r2SCAN meta-GGA gives a Zn atom (with a share of the trapped electrons; neighbours O at 1.91, 1.94 and 1.94 Å; nearest metal Zn at 2.42 Å; 3.64 Å from the defect) at interstitial H (charge -1; as a hydroxyl; nearest metals In at 2.7 Å, In at 2.8 Å, Ga at 3.2 Å, In at 3.5 Å and Zn at 3.5 Å) in amorphous InGaZnO4 generated with a cooling rate of 270 K/ps (remark: a learned potential made the glass; it may ionize in a larger cell; metals trap two of the electrons, and in HSE06 such forms are almost never as stable as charge +1) an additional s electron count in the atom's sphere compared with its defect-free value of 0.05.